Calculated properties

Calculations on SrMnCoAs2 (I-4m2, no. 119) (+1.6% biaxial strain parallel to (001)) with LDA yield a density of states within about 0.2 eV of the Fermi energy of 0.557 states/eV per atom.
With PBE, we obtain for IrPdSi4 (R-3m, no. 166) (under 2 GPa) a density of states within about 0.2 eV of the Fermi energy of 0.215 states/eV per atom.
Calculations on TiNbC2 (P4/mmm, no. 123) with LDA yield a density of states within about 0.2 eV of the Fermi energy of 0.327 states/eV per atom and an average Fermi velocity of 6.161 10⁵ m/s.
Calculations on GaNbSe4 (P2/m, no. 10) (-0.8% biaxial strain parallel to (100)) with PBEsol yield a density of states within about 0.2 eV of the Fermi energy of 0.339 states/eV per atom.
Calculations on LuRu3C (Pm-3m, no. 221) (+1.2% biaxial strain parallel to (110)) with r2SCAN+SOC yield a density of states within about 0.2 eV of the Fermi energy of 0.610 states/eV per atom.
Calculations on CSi3 (Pmma, no. 51) with PBEsol yield a density of states within about 0.2 eV of the Fermi energy of 0.137 states/eV per atom.
Calculations on IrSi (Pm-3m, no. 221) (under 1.5 GPa) with r2SCAN yield a density of states within about 0.2 eV of the Fermi energy of 1.094 states/eV per atom and an average Fermi velocity of 3.579 10⁵ m/s.
With PW91, we obtain for Ca3Zr3Sn2C2 (P-4m2, no. 115) (+1% (100) biaxial strain, out-of-plane dimension fixed) a density of states within about 0.2 eV of the Fermi energy of 0.529 states/eV per atom.
With revPBE, we obtain for PtNiGe2 (Pmn21, no. 31) a density of states within about 0.2 eV of the Fermi energy of 0.301 states/eV per atom.
Calculations on ZrSi3C2Ge2 (P3m1, no. 156) (under 6 GPa) with rev-vdW-DF2 yield a density of states within about 0.2 eV of the Fermi energy of 0.422 states/eV per atom.
With SCAN, we obtain for Cr2HfZrN4 (Cmmm, no. 65) (-3% biaxial strain parallel to (001)) a density of states within about 0.2 eV of the Fermi energy of 0.310 states/eV per atom, a DOS spin polarization near E_F of 6.16 % and a maximum local spin moment of 2.688 μB.
With LAK, we obtain for ordered Hf0.5Zr0.5N (P4/mmm, no. 123) (+1% [100] uniaxial strain) a density of states within about 0.2 eV of the Fermi energy of 0.314 states/eV per atom, an average Fermi velocity of 10.02 10⁵ m/s, a total energy per atom referenced to zero strain of 1.174 meV/atom and an axial stress under uniaxial loading (tensile positive) of 3.315 GPa.
With LDA, we obtain for NbSSe (P-6m2) a density of states within about 0.2 eV of the Fermi energy of 0.901 states/eV per atom.
With PBE, we obtain for δ′-NbN a density of states within about 0.2 eV of the Fermi energy of 0.205 states/eV per atom, an average Fermi velocity of 4.462 10⁵ m/s and an E − E(WC-type) of 22.67 meV/atom.
Calculations on NbAgSi2 (P4/nmm, no. 129) (at the lattice parameters of ZrAgSi2) with PBEsol yield a density of states within about 0.2 eV of the Fermi energy of 0.275 states/eV per atom.
Calculations on AlNiCu (P3m1) with PBEsol yield a density of states within about 0.2 eV of the Fermi energy of 0.536 states/eV per atom, an orientationally averaged unscreened plasma frequency of 5.911 eV, a bare in-plane plasma frequency ω_p,ab of 5.368 eV, a bare c-axis plasma frequency ω_p,c of 6.868 eV, a direction-averaged resistivity scaling figure of merit (ρ_0λ) of 8.691 10⁻¹⁶ Ω m² and a resistivity–mean free path product in the basal plane of 9.018 10⁻¹⁶ Ω m².
With PBEsol, we obtain for Co2Ni2GeSi3 (Pm, no. 6) a density of states within about 0.2 eV of the Fermi energy of 0.345 states/eV per atom.
Calculations on L10 NiCu with revPBE (remark: doubtful) yield a density of states within about 0.2 eV of the Fermi energy of 1.150 states/eV per atom.
With LDA, we obtain for Sn2GeSi (P3m1) a density of states within about 0.2 eV of the Fermi energy of 0.149 states/eV per atom.
With LDA, we obtain for Ca2MgPdHg (Imm2, no. 44) a density of states within about 0.2 eV of the Fermi energy of 0.575 states/eV per atom.
Calculations on Sr2Ti2Sb2OF2 (I4/mmm, no. 139) with LAK yield a density of states within about 0.2 eV of the Fermi energy of 0.411 states/eV per atom.
With r2SCAN, we obtain for Co7Ni (Pmm2, no. 25) (+1.5% biaxial strain parallel to (001)) a density of states within about 0.2 eV of the Fermi energy of 0.808 states/eV per atom, a DOS spin polarization near E_F of -70.59 %, a maximum local spin moment of 1.857 μB, a total energy per atom referenced to zero strain of 4.744 meV/atom and a mean in-plane stress σ_∥ (positive = tensile) of 4.537 GPa.
With PW91, we obtain for NbNI (P-6m2) a density of states within about 0.2 eV of the Fermi energy of 0.696 states/eV per atom.
Calculations on Ti2Sn (P63/mmc, no. 194) (under 5 GPa) with PBE (remark: doubtful) yield a density of states within about 0.2 eV of the Fermi energy of 0.540 states/eV per atom.